Relaxed structures from a DFT study of a neutral As atom on N's site in clean GaN(000-1)-2×2 with Ga adatoms

They can include metastable forms and reference structures, such as a clean host or a free molecule. Learned potentials proposed many of the starting structures, and made any amorphous part.

A slab (AsGa63H18N62), relaxed in r2SCAN+rVV10 with the first 45 atoms held:
144
Lattice="11.0051 0 0 -5.5026 9.5307 0 0 0 27.5" pbc="T T F"
H 3.243 0.852 6
H 8.646 2.382 6
H -0.883 3.12 6
H -2.26 4.028 6
H 3.143 5.559 6
H 4.619 6.297 6
H 3.243 7.205 6
H -2.359 8.736 6
H -0.883 9.474 6
N 3.668 0 6.337
N -1.834 3.177 6.337
N 3.668 6.354 6.337
H 9.171 0 6.707
H 0.917 1.588 6.707
H 6.42 1.588 6.707
H 3.668 3.177 6.707
H 0.917 4.765 6.707
H 6.42 4.765 6.707
H -1.834 6.354 6.707
H -4.585 7.942 6.707
H 0.917 7.942 6.707
Ga 3.668 0 8.277
Ga 9.171 0 8.277
Ga 0.917 1.588 8.277
Ga 6.42 1.588 8.277
Ga -1.834 3.177 8.277
Ga 3.668 3.177 8.277
Ga 0.917 4.765 8.277
Ga 6.42 4.765 8.277
Ga -1.834 6.354 8.277
Ga 3.668 6.354 8.277
Ga -4.585 7.942 8.277
Ga 0.917 7.942 8.277
N 1.834 0 8.915
N 7.337 0 8.915
N -0.917 1.588 8.915
N 4.586 1.588 8.915
N 1.834 3.177 8.915
N 7.337 3.177 8.915
N -0.917 4.765 8.915
N 4.585 4.765 8.915
N -3.668 6.354 8.915
N 1.834 6.354 8.915
N -0.917 7.942 8.915
N 4.585 7.942 8.915
Ga 7.335 0.002 10.848
Ga 1.835 3.178 10.849
Ga -3.666 6.353 10.848
Ga 1.839 0.002 10.861
Ga -0.918 1.594 10.861
Ga 4.583 1.589 10.868
Ga 7.34 3.175 10.862
Ga -0.916 4.763 10.868
Ga 4.579 4.766 10.862
Ga 1.838 6.349 10.862
Ga -0.92 7.944 10.862
Ga 4.583 7.937 10.868
N 3.668 0 11.514
N 9.17 0.005 11.496
N 0.918 1.591 11.504
N 6.419 1.591 11.508
N -1.834 3.177 11.514
N 3.664 3.179 11.515
N 0.922 4.763 11.516
N 6.416 4.764 11.493
N 3.665 6.348 11.518
N -1.832 6.354 11.508
N -4.58 7.944 11.496
N 0.918 7.938 11.493
Ga 9.165 0.009 13.436
Ga 0.921 1.596 13.444
Ga 6.414 4.761 13.429
Ga -4.575 7.942 13.436
Ga 0.916 7.935 13.429
Ga 3.669 0.003 13.458
Ga 6.418 1.593 13.455
Ga -1.832 3.179 13.458
Ga 3.657 3.182 13.463
Ga 0.927 4.758 13.463
Ga 3.66 6.339 13.467
Ga -1.829 6.355 13.455
N 4.587 7.945 14.029
N 1.828 0.01 14.097
N -0.906 1.588 14.097
N 4.58 1.599 14.083
N 7.335 3.19 14.095
N -0.905 4.766 14.083
N 4.597 4.755 14.119
N 7.331 6.34 14.082
N 1.819 6.359 14.119
N -0.905 7.947 14.095
N 1.825 9.519 14.082
N 1.828 3.166 14.154
Ga 4.589 7.949 15.942
Ga 1.83 0.007 16.042
Ga -0.909 1.588 16.042
Ga 4.57 1.616 16.017
Ga 7.335 3.207 16.044
Ga -0.885 4.766 16.017
Ga 7.327 6.32 16.027
Ga -0.89 7.956 16.043
Ga 1.81 9.506 16.027
Ga 1.828 3.166 16.128
Ga 4.609 4.744 16.079
Ga 1.804 6.363 16.079
N 3.668 0.01 16.618
N 6.425 1.596 16.591
N -1.826 3.182 16.618
N -1.831 6.362 16.591
N 3.674 6.363 16.562
N 6.417 7.929 16.588
N 3.658 9.522 16.588
N 3.66 3.184 16.741
N 0.928 4.762 16.741
N 6.432 4.765 16.838
N 0.911 7.952 16.838
N 0.9 1.559 16.851
Ga 3.751 6.496 18.447
Ga 3.737 0.123 18.54
Ga 6.323 1.599 18.501
Ga -1.761 3.298 18.54
Ga -1.776 6.275 18.501
Ga 6.308 7.889 18.504
Ga 3.678 9.407 18.504
Ga 3.759 3.112 18.727
Ga 0.815 4.811 18.728
Ga 0.784 1.357 18.849
Ga 6.455 4.779 18.921
Ga 0.912 7.98 18.921
N 4.644 1.569 19.237
N -0.963 4.807 19.237
N 4.597 7.962 19.194
N 7.388 0.111 19.291
N 9.908 1.563 19.261
N 7.405 3.082 19.291
N 4.538 4.867 19.301
N 1.946 6.363 19.301
N -3.598 6.454 19.291
N -1.033 7.954 19.291
N -3.601 9.362 19.261
Ga 8.226 1.589 20.234
Ga -2.737 7.919 20.234
As 1.787 3.095 20.285
Ga 2.959 5.125 20.407

A slab (AsGa63H18N62), relaxed in r2SCAN+rVV10 with the first 45 atoms held:
144
Lattice="11.0051 0 0 -5.5026 9.5307 0 0 0 27.5" pbc="T T F"
H 3.243 0.852 6
H 8.646 2.382 6
H -0.883 3.12 6
H -2.26 4.028 6
H 3.143 5.559 6
H 4.619 6.297 6
H 3.243 7.205 6
H -2.359 8.736 6
H -0.883 9.474 6
N 3.668 0 6.337
N -1.834 3.177 6.337
N 3.668 6.354 6.337
H 9.171 0 6.707
H 0.917 1.588 6.707
H 6.42 1.588 6.707
H 3.668 3.177 6.707
H 0.917 4.765 6.707
H 6.42 4.765 6.707
H -1.834 6.354 6.707
H -4.585 7.942 6.707
H 0.917 7.942 6.707
Ga 3.668 0 8.277
Ga 9.171 0 8.277
Ga 0.917 1.588 8.277
Ga 6.42 1.588 8.277
Ga -1.834 3.177 8.277
Ga 3.668 3.177 8.277
Ga 0.917 4.765 8.277
Ga 6.42 4.765 8.277
Ga -1.834 6.354 8.277
Ga 3.668 6.354 8.277
Ga -4.585 7.942 8.277
Ga 0.917 7.942 8.277
N 1.834 0 8.915
N 7.337 0 8.915
N -0.917 1.588 8.915
N 4.586 1.588 8.915
N 1.834 3.177 8.915
N 7.337 3.177 8.915
N -0.917 4.765 8.915
N 4.585 4.765 8.915
N -3.668 6.354 8.915
N 1.834 6.354 8.915
N -0.917 7.942 8.915
N 4.585 7.942 8.915
Ga 7.337 0.001 10.848
Ga 1.835 3.178 10.848
Ga -3.668 6.355 10.849
Ga 4.584 1.586 10.867
Ga 10.085 1.591 10.861
Ga 7.34 3.175 10.86
Ga -0.918 4.763 10.869
Ga 4.583 4.767 10.86
Ga 1.838 6.353 10.861
Ga -0.92 7.945 10.86
Ga 4.584 7.94 10.869
Ga -3.665 9.53 10.86
N 9.169 0.003 11.507
N 0.918 1.588 11.498
N 6.422 1.589 11.509
N 3.668 3.179 11.509
N 9.168 3.174 11.512
N 0.921 4.765 11.507
N 6.418 4.763 11.498
N 3.667 6.35 11.512
N -1.834 6.358 11.507
N -4.582 7.944 11.507
N 0.916 7.943 11.498
N -1.835 9.528 11.514
Ga 0.921 1.589 13.435
Ga 6.417 4.762 13.436
Ga 0.915 7.946 13.436
Ga 9.166 0.007 13.452
Ga 6.427 1.589 13.452
Ga 3.665 3.183 13.452
Ga 9.166 3.17 13.457
Ga 0.925 4.765 13.452
Ga 3.665 6.346 13.457
Ga -1.838 6.361 13.452
Ga -4.577 7.943 13.452
Ga -1.838 9.525 13.458
N 1.832 0.011 14.113
N -0.901 1.588 14.099
N 4.586 1.589 14.066
N 1.832 3.166 14.112
N 7.328 3.184 14.114
N -0.917 4.766 14.051
N 4.596 4.761 14.113
N 7.329 6.34 14.098
N 1.826 6.368 14.099
N -0.906 7.946 14.113
N 4.586 7.943 14.051
N 1.826 9.524 14.112
Ga 4.586 1.589 15.983
Ga -0.917 4.766 15.973
Ga 7.321 6.327 16.05
Ga 4.586 7.943 15.973
Ga 1.818 0.024 16.068
Ga -0.886 1.588 16.051
Ga 1.818 3.153 16.067
Ga 7.324 3.202 16.068
Ga 4.614 4.767 16.068
Ga 1.818 6.381 16.051
Ga -0.889 7.94 16.068
Ga 1.821 9.505 16.067
N 9.177 0.001 16.608
N -1.828 3.176 16.608
N 0.915 4.771 16.608
N -1.838 6.349 16.608
N 3.665 6.359 16.608
N 6.417 7.937 16.608
N 3.676 0.013 16.651
N 6.404 1.588 16.651
N 3.676 3.163 16.651
N 0.919 1.589 16.855
N 6.419 4.764 16.855
N 0.916 7.944 16.855
Ga -1.745 3.28 18.53
Ga 0.783 4.79 18.53
Ga -1.789 6.225 18.53
Ga 3.713 6.483 18.53
Ga 6.285 7.917 18.53
Ga 3.757 9.427 18.53
Ga 3.703 0.059 18.561
Ga 6.351 1.588 18.561
Ga 3.703 3.117 18.561
Ga 0.921 1.588 18.949
Ga 6.418 4.762 18.949
Ga 0.915 7.946 18.949
N -0.917 4.765 19.231
N 4.585 7.942 19.231
N 7.452 0.085 19.292
N 9.984 1.588 19.302
N 7.452 3.092 19.292
N 1.85 3.319 19.292
N 4.454 4.822 19.292
N 1.886 6.264 19.302
N -3.617 6.443 19.302
N -1.048 7.885 19.292
N -3.652 9.388 19.292
As 4.586 1.588 20.123
Ga 8.278 1.588 20.248
Ga 2.739 4.786 20.248
Ga -2.764 7.921 20.248

A slab (AsGa63H18N62), relaxed in r2SCAN+rVV10 with the first 45 atoms held:
144
Lattice="11.0051 0 0 -5.5026 9.5307 0 0 0 27.5" pbc="T T F"
H 3.243 0.852 6
H 8.646 2.382 6
H -0.883 3.12 6
H -2.26 4.028 6
H 3.143 5.559 6
H 4.619 6.297 6
H 3.243 7.205 6
H -2.359 8.736 6
H -0.883 9.474 6
N 3.668 0 6.337
N -1.834 3.177 6.337
N 3.668 6.354 6.337
H 9.171 0 6.707
H 0.917 1.588 6.707
H 6.42 1.588 6.707
H 3.668 3.177 6.707
H 0.917 4.765 6.707
H 6.42 4.765 6.707
H -1.834 6.354 6.707
H -4.585 7.942 6.707
H 0.917 7.942 6.707
Ga 3.668 0 8.277
Ga 9.171 0 8.277
Ga 0.917 1.588 8.277
Ga 6.42 1.588 8.277
Ga -1.834 3.177 8.277
Ga 3.668 3.177 8.277
Ga 0.917 4.765 8.277
Ga 6.42 4.765 8.277
Ga -1.834 6.354 8.277
Ga 3.668 6.354 8.277
Ga -4.585 7.942 8.277
Ga 0.917 7.942 8.277
N 1.834 0 8.915
N 7.337 0 8.915
N -0.917 1.588 8.915
N 4.586 1.588 8.915
N 1.834 3.177 8.915
N 7.337 3.177 8.915
N -0.917 4.765 8.915
N 4.585 4.765 8.915
N -3.668 6.354 8.915
N 1.834 6.354 8.915
N -0.917 7.942 8.915
N 4.585 7.942 8.915
Ga 7.334 0.002 10.848
Ga -3.665 6.352 10.848
Ga 1.836 0.001 10.866
Ga -0.918 1.591 10.866
Ga 4.588 1.586 10.864
Ga 1.834 3.176 10.854
Ga 7.336 3.174 10.86
Ga -0.92 4.766 10.864
Ga 4.584 4.772 10.86
Ga 1.84 6.355 10.86
Ga -0.919 7.941 10.86
Ga 4.582 7.937 10.864
N 0.917 1.588 11.52
N 6.421 1.589 11.516
N 3.674 3.18 11.499
N 9.166 3.179 11.505
N 0.917 4.771 11.499
N 6.419 4.765 11.497
N -1.834 6.356 11.516
N 3.667 6.352 11.522
N 0.917 7.941 11.497
N 6.42 7.938 11.499
N -1.83 9.528 11.505
N 3.665 9.529 11.499
Ga 3.687 3.188 13.439
Ga 9.152 3.187 13.444
Ga 0.918 4.787 13.439
Ga 6.42 4.765 13.435
Ga 0.917 7.942 13.435
Ga 6.42 7.921 13.439
Ga -1.816 9.52 13.444
Ga 3.65 9.521 13.439
Ga 0.917 1.589 13.472
Ga 6.42 1.589 13.467
Ga -1.834 6.354 13.467
Ga 3.668 6.354 13.472
N 4.575 1.589 14.081
N 10.064 1.588 14.071
N 1.846 3.198 14.069
N 7.322 3.189 14.115
N -0.911 4.756 14.081
N 4.603 4.771 14.115
N 7.333 6.335 14.114
N 1.83 6.372 14.115
N -0.899 7.936 14.115
N 4.591 7.952 14.081
N -3.657 9.51 14.071
N 1.82 9.519 14.114
Ga 4.559 1.589 16.019
Ga 9.885 1.588 15.99
Ga 1.936 3.353 15.988
Ga -0.904 4.743 16.019
Ga 4.599 7.965 16.019
Ga -3.567 9.355 15.99
Ga 7.276 3.212 16.077
Ga 4.646 4.801 16.077
Ga 7.337 6.283 16.076
Ga 1.834 6.424 16.077
Ga -0.856 7.907 16.077
Ga 1.773 9.496 16.076
N 6.396 1.588 16.629
N -1.823 6.333 16.629
N 3.68 6.374 16.628
N 3.725 3.227 16.666
N 9.099 3.201 16.666
N 0.932 4.84 16.666
N 6.435 7.867 16.666
N -1.777 9.481 16.666
N 3.596 9.506 16.666
N 6.42 4.765 16.882
N 0.917 7.943 16.881
As 0.917 1.589 17.098
Ga 6.278 1.588 18.547
Ga -1.763 6.231 18.547
Ga 3.739 6.477 18.547
Ga 3.699 0.086 18.609
Ga 3.699 3.092 18.609
Ga -1.775 3.246 18.609
Ga 0.828 4.749 18.609
Ga 6.33 7.958 18.609
Ga 3.727 9.461 18.608
Ga 6.42 4.765 18.963
Ga 0.917 7.942 18.963
N 4.563 1.589 19.242
N -0.906 4.746 19.242
N 4.596 7.961 19.241
N 7.369 0.11 19.335
N 7.369 3.067 19.335
N 4.474 4.792 19.335
N 1.913 6.271 19.335
N -3.59 6.437 19.335
N -1.028 7.916 19.335
Ga 0.917 1.589 19.505
N 9.925 1.588 19.548
N 1.916 3.318 19.549
N -3.587 9.389 19.548
Ga 8.151 1.588 20.345
Ga 2.803 4.854 20.345
Ga -2.7 7.853 20.345

A slab (AsGa63H18N62), relaxed in r2SCAN+rVV10 with the first 45 atoms held:
144
Lattice="11.0051 0 0 -5.5026 9.5307 0 0 0 27.5" pbc="T T F"
H 3.243 0.852 6
H 8.646 2.382 6
H -0.883 3.12 6
H -2.26 4.028 6
H 3.143 5.559 6
H 4.619 6.297 6
H 3.243 7.205 6
H -2.359 8.736 6
H -0.883 9.474 6
N 3.668 0 6.337
N -1.834 3.177 6.337
N 3.668 6.354 6.337
H 9.171 0 6.707
H 0.917 1.588 6.707
H 6.42 1.588 6.707
H 3.668 3.177 6.707
H 0.917 4.765 6.707
H 6.42 4.765 6.707
H -1.834 6.354 6.707
H -4.585 7.942 6.707
H 0.917 7.942 6.707
Ga 3.668 0 8.277
Ga 9.171 0 8.277
Ga 0.917 1.588 8.277
Ga 6.42 1.588 8.277
Ga -1.834 3.177 8.277
Ga 3.668 3.177 8.277
Ga 0.917 4.765 8.277
Ga 6.42 4.765 8.277
Ga -1.834 6.354 8.277
Ga 3.668 6.354 8.277
Ga -4.585 7.942 8.277
Ga 0.917 7.942 8.277
N 1.834 0 8.915
N 7.337 0 8.915
N -0.917 1.588 8.915
N 4.586 1.588 8.915
N 1.834 3.177 8.915
N 7.337 3.177 8.915
N -0.917 4.765 8.915
N 4.585 4.765 8.915
N -3.668 6.354 8.915
N 1.834 6.354 8.915
N -0.917 7.942 8.915
N 4.585 7.942 8.915
Ga -3.667 6.358 10.847
Ga 1.836 9.529 10.847
Ga 4.582 1.589 10.875
Ga 10.082 1.591 10.859
Ga 1.837 3.178 10.855
Ga 7.344 3.176 10.856
Ga -0.921 4.762 10.867
Ga 4.581 4.765 10.867
Ga 1.836 6.355 10.857
Ga -0.918 7.942 10.859
Ga 4.586 7.942 10.867
Ga -3.667 9.526 10.856
N 9.17 0.003 11.508
N 0.913 1.582 11.489
N 6.428 1.589 11.499
N 3.667 3.181 11.534
N 9.169 3.174 11.52
N 0.916 4.771 11.501
N 6.425 4.765 11.489
N -1.835 6.357 11.508
N 3.664 6.356 11.506
N -4.582 7.943 11.514
N 0.917 7.941 11.502
N -1.839 9.523 11.505
Ga 0.903 1.574 13.422
Ga 6.446 1.584 13.439
Ga 0.909 4.778 13.441
Ga 6.439 4.77 13.422
Ga 3.661 6.367 13.447
Ga 0.92 7.937 13.443
Ga -1.844 9.506 13.444
Ga 9.168 0.004 13.452
Ga 3.664 3.184 13.498
Ga 9.162 3.17 13.468
Ga -1.836 6.359 13.452
Ga -4.575 7.947 13.463
N 4.604 1.557 14.027
N 1.832 0.018 14.123
N -0.913 1.585 14.116
N 1.787 3.166 14.075
N 7.321 3.187 14.123
N -0.926 4.765 14.07
N 4.619 4.801 14.077
N 7.337 6.35 14.114
N 1.831 6.358 14.119
N -0.901 7.934 14.114
N 4.59 7.951 14.07
N 1.833 9.513 14.113
Ga 4.7 1.391 15.929
Ga 1.566 3.139 16.009
Ga -0.966 4.771 16.001
Ga 4.752 4.978 16.01
Ga 4.605 7.988 16.001
Ga 1.83 0.044 16.089
Ga 10.059 1.573 16.076
Ga 7.3 3.202 16.089
Ga -3.641 6.371 16.075
Ga 1.835 6.353 16.083
Ga -0.867 7.892 16.074
Ga 1.853 9.462 16.073
N 9.15 3.175 16.638
N -4.573 7.959 16.638
N 6.477 1.535 16.656
N 0.839 4.791 16.655
N -1.827 6.35 16.654
N 3.685 6.434 16.655
N -1.817 9.454 16.656
N 3.668 9.523 16.654
As 3.661 3.189 16.849
N 0.831 1.554 16.895
N 6.493 4.823 16.895
N 0.928 7.924 16.864
Ga 3.752 0.088 18.572
Ga 6.302 1.56 18.572
Ga -1.78 3.268 18.562
Ga 0.825 4.737 18.593
Ga -1.758 6.226 18.575
Ga 3.739 6.419 18.593
Ga 6.314 7.941 18.562
Ga 3.741 9.401 18.575
Ga 0.901 1.595 19.024
Ga 6.423 4.783 19.024
Ga 0.919 7.939 18.956
Ga 3.779 2.986 19.143
N 7.419 0.08 19.327
N 9.956 1.574 19.343
N 7.384 3.065 19.328
N -0.905 4.736 19.258
N 1.887 6.262 19.306
N -3.59 6.461 19.344
N -1.028 7.911 19.326
N 4.605 7.917 19.258
N -3.595 9.434 19.328
N 4.681 1.424 19.482
N 1.879 3.29 19.564
N 4.465 4.783 19.564
Ga 8.242 1.573 20.275
Ga -2.732 7.944 20.276
Ga 2.669 4.907 20.461

A slab (AsGa63H18N62), relaxed in r2SCAN+rVV10 with the first 45 atoms held:
144
Lattice="11.0051 0 0 -5.5026 9.5307 0 0 0 27.5" pbc="T T F"
H 3.243 0.852 6
H 8.646 2.382 6
H -0.883 3.12 6
H -2.26 4.028 6
H 3.143 5.559 6
H 4.619 6.297 6
H 3.243 7.205 6
H -2.359 8.736 6
H -0.883 9.474 6
N 3.668 0 6.337
N -1.834 3.177 6.337
N 3.668 6.354 6.337
H 9.171 0 6.707
H 0.917 1.588 6.707
H 6.42 1.588 6.707
H 3.668 3.177 6.707
H 0.917 4.765 6.707
H 6.42 4.765 6.707
H -1.834 6.354 6.707
H -4.585 7.942 6.707
H 0.917 7.942 6.707
Ga 3.668 0 8.277
Ga 9.171 0 8.277
Ga 0.917 1.588 8.277
Ga 6.42 1.588 8.277
Ga -1.834 3.177 8.277
Ga 3.668 3.177 8.277
Ga 0.917 4.765 8.277
Ga 6.42 4.765 8.277
Ga -1.834 6.354 8.277
Ga 3.668 6.354 8.277
Ga -4.585 7.942 8.277
Ga 0.917 7.942 8.277
N 1.834 0 8.915
N 7.337 0 8.915
N -0.917 1.588 8.915
N 4.586 1.588 8.915
N 1.834 3.177 8.915
N 7.337 3.177 8.915
N -0.917 4.765 8.915
N 4.585 4.765 8.915
N -3.668 6.354 8.915
N 1.834 6.354 8.915
N -0.917 7.942 8.915
N 4.585 7.942 8.915
Ga 10.062 1.583 10.85
Ga -3.66 9.506 10.85
Ga 7.337 0.002 10.851
Ga 4.602 1.572 10.858
Ga 1.834 3.177 10.879
Ga 7.345 3.176 10.869
Ga -0.94 4.771 10.858
Ga 4.599 4.783 10.851
Ga -3.667 6.355 10.851
Ga 1.843 6.375 10.851
Ga -0.922 7.949 10.869
Ga 4.581 7.935 10.877
N 0.892 1.546 11.446
N 3.664 0.003 11.531
N 6.435 1.589 11.525
N -1.829 3.175 11.531
N 3.713 3.18 11.462
N 0.897 4.806 11.462
N 6.431 4.765 11.514
N 3.663 6.345 11.535
N -1.841 6.367 11.525
N 6.417 7.932 11.524
N 0.911 7.952 11.514
N 3.661 9.523 11.524
Ga 0.783 1.357 13.36
Ga 3.926 3.186 13.384
Ga 0.796 4.993 13.384
Ga 3.654 0.014 13.486
Ga 6.484 1.581 13.48
Ga -1.815 3.172 13.486
Ga 6.478 4.776 13.461
Ga 3.655 6.33 13.493
Ga -1.873 6.406 13.48
Ga 6.406 7.887 13.478
Ga 0.897 7.998 13.461
Ga 3.627 9.492 13.478
N 10.031 1.533 14.142
N 4.667 1.559 14.099
N 7.355 3.189 14.141
N -0.983 4.821 14.099
N 4.575 7.924 14.097
N -0.916 7.964 14.141
N -3.688 9.454 14.142
As 1.825 3.16 14.213
N 4.68 4.797 14.15
N 7.332 6.344 14.153
N 1.814 6.452 14.15
N 1.828 9.522 14.153
Ga 4.587 1.61 16.033
Ga -0.899 4.778 16.033
Ga 4.583 7.938 16.03
Ga 1.81 0.028 16.11
Ga -0.881 1.582 16.11
Ga 7.338 3.206 16.103
Ga 4.621 4.758 16.117
Ga 7.327 6.336 16.108
Ga 1.81 6.381 16.117
Ga -0.893 7.958 16.103
Ga 1.824 9.513 16.108
Ga 1.822 3.157 16.49
N 3.663 0.022 16.669
N 6.425 1.597 16.668
N -1.812 3.183 16.669
N 3.665 6.348 16.67
N -1.829 6.363 16.668
N 6.416 7.943 16.675
N 3.671 9.527 16.675
N 3.729 3.182 16.795
N 0.891 4.82 16.795
N 6.434 4.771 16.909
N 0.914 7.958 16.908
N 0.889 1.54 17.035
Ga 3.724 0.106 18.6
Ga 6.304 1.584 18.586
Ga -1.77 3.279 18.6
Ga -1.78 6.251 18.586
Ga 3.729 6.459 18.597
Ga 6.303 7.948 18.599
Ga 3.732 9.432 18.599
Ga 3.789 3.069 18.709
Ga 0.763 4.816 18.709
Ga 6.435 4.774 19.002
Ga 0.917 7.96 19.002
Ga 0.905 1.567 19.093
N 4.613 1.549 19.342
N -0.965 4.77 19.342
N 4.587 7.944 19.28
N 7.402 0.108 19.359
N 9.956 1.591 19.403
N 7.392 3.073 19.353
N 1.901 3.292 19.411
N 4.484 4.785 19.412
N 1.902 6.276 19.412
N -3.607 6.464 19.359
N -1.035 7.938 19.353
N -3.601 9.418 19.403
Ga 8.235 1.594 20.315
Ga 2.77 4.798 20.348
Ga -2.737 7.929 20.316

A slab (AsGa63H18N62), relaxed in r2SCAN+rVV10 with the first 45 atoms held:
144
Lattice="11.0051 0 0 -5.5026 9.5307 0 0 0 27.5" pbc="T T F"
H 3.243 0.852 6
H 8.646 2.382 6
H -0.883 3.12 6
H -2.26 4.028 6
H 3.143 5.559 6
H 4.619 6.297 6
H 3.243 7.205 6
H -2.359 8.736 6
H -0.883 9.474 6
N 3.668 0 6.337
N -1.834 3.177 6.337
N 3.668 6.354 6.337
H 9.171 0 6.707
H 0.917 1.588 6.707
H 6.42 1.588 6.707
H 3.668 3.177 6.707
H 0.917 4.765 6.707
H 6.42 4.765 6.707
H -1.834 6.354 6.707
H -4.585 7.942 6.707
H 0.917 7.942 6.707
Ga 3.668 0 8.277
Ga 9.171 0 8.277
Ga 0.917 1.588 8.277
Ga 6.42 1.588 8.277
Ga -1.834 3.177 8.277
Ga 3.668 3.177 8.277
Ga 0.917 4.765 8.277
Ga 6.42 4.765 8.277
Ga -1.834 6.354 8.277
Ga 3.668 6.354 8.277
Ga -4.585 7.942 8.277
Ga 0.917 7.942 8.277
N 1.834 0 8.915
N 7.337 0 8.915
N -0.917 1.588 8.915
N 4.586 1.588 8.915
N 1.834 3.177 8.915
N 7.337 3.177 8.915
N -0.917 4.765 8.915
N 4.585 4.765 8.915
N -3.668 6.354 8.915
N 1.834 6.354 8.915
N -0.917 7.942 8.915
N 4.585 7.942 8.915
Ga 1.814 3.186 10.839
Ga 1.852 9.517 10.839
Ga -0.914 1.591 10.869
Ga 4.584 1.586 10.902
Ga 7.358 3.191 10.851
Ga -0.918 4.763 10.87
Ga 4.587 4.791 10.851
Ga 1.835 6.357 10.869
Ga 7.335 6.351 10.856
Ga -0.916 7.922 10.851
Ga 4.584 7.94 10.87
Ga -3.687 9.522 10.851
N 9.183 0.003 11.524
N 0.923 1.588 11.515
N 6.471 1.59 11.462
N -1.823 3.175 11.53
N 3.644 3.222 11.462
N 0.913 4.777 11.524
N 6.416 4.759 11.515
N -1.841 6.345 11.524
N 3.661 6.363 11.53
N 0.913 7.947 11.515
N 6.416 7.932 11.524
N -1.86 9.486 11.468
Ga 6.698 1.588 13.387
Ga 3.529 3.418 13.387
Ga -1.973 9.289 13.393
Ga 0.938 1.588 13.463
Ga -1.778 3.181 13.484
Ga 6.409 4.747 13.463
Ga 0.886 4.813 13.479
Ga -1.859 6.303 13.479
Ga 3.643 6.405 13.484
Ga 6.388 7.895 13.479
Ga 0.906 7.961 13.463
Ga 3.725 9.527 13.479
N -0.881 1.588 14.144
As 4.586 1.589 14.146
N 1.756 3.221 14.142
N 7.414 3.222 14.144
N -0.917 4.766 14.113
N 4.586 4.855 14.144
N 7.319 6.323 14.142
N 1.816 6.385 14.144
N -0.916 7.852 14.144
N 4.586 7.943 14.112
N -3.747 9.486 14.144
N 1.912 9.485 14.142
Ga -0.917 4.766 16.039
Ga 4.586 7.942 16.039
Ga 1.825 0.011 16.109
Ga -0.879 1.588 16.107
Ga 1.825 3.166 16.108
Ga 7.332 3.19 16.108
Ga 4.6 4.768 16.109
Ga 7.318 6.321 16.106
Ga 1.815 6.387 16.107
Ga -0.903 7.939 16.109
Ga 1.829 9.517 16.108
Ga 4.585 1.588 16.401
N 9.181 0.001 16.678
N -1.824 3.176 16.678
N 0.913 4.775 16.678
N -1.841 6.345 16.678
N 3.662 6.362 16.678
N 6.416 7.933 16.678
N 6.484 1.588 16.776
N 3.636 3.232 16.776
N -1.866 9.475 16.775
N 0.932 1.589 16.907
N 6.412 4.753 16.906
N 0.91 7.955 16.907
Ga -1.772 3.279 18.6
Ga 0.797 4.768 18.6
Ga -1.777 6.249 18.6
Ga 3.726 6.459 18.6
Ga 6.3 7.939 18.6
Ga 3.731 9.428 18.6
Ga 3.704 0.062 18.685
Ga 6.348 1.588 18.685
Ga 3.704 3.115 18.685
Ga 0.923 1.588 19.02
Ga 6.417 4.761 19.019
Ga 0.914 7.947 19.019
N 4.585 1.588 19.24
N -0.917 4.765 19.285
N 4.586 7.942 19.285
N 7.417 0.097 19.423
N 9.981 1.588 19.363
N 7.417 3.079 19.423
N 1.878 3.295 19.423
N 4.461 4.786 19.422
N 1.888 6.261 19.363
N -3.615 6.447 19.364
N -1.042 7.921 19.422
N -3.624 9.412 19.423
Ga 8.306 1.588 20.357
Ga 2.725 4.81 20.357
Ga -2.777 7.897 20.357
